crystal & space group & system & theory & remark & result \\
\hline
GaLuO$_3$ & Cm & - & PBEsol0 & - & calculated E$_{gap}$ 4.2 eV \\
Ca$_3$SnH$_2$(1 1 0) surface & Cmcm & slab thickness = 6.9 Å & r²SCAN & doubtful: it includes the strain energy of another functional's geometry & E$_{surf}$ 0.9 J/m2 \\
In$_3$P$_2$As & P3m1 & - & HSE06@PBE & - & calculated E$_g$ (direct) 1.057 eV \\
PdTaNbSe$_6$ & Cm & point defect As$_\text{Se}$ (site 1 of 6), 1/30 substitution & rev-vdW-DF2 & doubtful: it includes the strain energy of another functional's geometry & ΔE$_{sub}$ 1.2 eV \\